r2SCAN run on Y4Ag2In5 [No. 10] finished: principal EFG component V_zz at the Ag site = 10.7 ×10²¹ V/m², quadrupole asymmetry parameter for silver = 0.53
r2SCAN run on La2Ir3AgSn4 [P-4m2] finished: principal EFG component V_zz at the La site = 6.78 ×10²¹ V/m², quadrupole asymmetry parameter for lanthanum = 0.55, La quadrupolar coupling constant C_Q (absolute value) = 33.7 MHz, frequency of the uppermost La NQR line = 7.00 MHz, principal EFG component V_zz at the Ag site = 4.92 ×10²¹ V/m², quadrupole asymmetry parameter for silver = 0.00
r2SCAN run on La2NiIrGa [No. 129] finished: principal EFG component V_zz at the Ni site = -0.36 ×10²¹ V/m², quadrupole asymmetry parameter for nickel = 0.00, Ni quadrupolar coupling constant C_Q (absolute value) = 1.40 MHz, frequency of the uppermost Ni NQR line = 0.699 MHz, principal EFG component V_zz at the Ga site = 3.65 ×10²¹ V/m², quadrupole asymmetry parameter for gallium = 0.00
r2SCAN+rVV10 run on CaPbCdBr6 [No. 163] finished: principal EFG component V_zz at the Ca site = 0.30 ×10²¹ V/m², quadrupole asymmetry parameter for calcium = 0.00, Ca quadrupolar coupling constant C_Q (absolute value) = 0.294 MHz, frequency of the uppermost Ca NQR line = 0.063 MHz, principal EFG component V_zz at the Pb site = 0.92 ×10²¹ V/m², quadrupole asymmetry parameter for lead = 0.00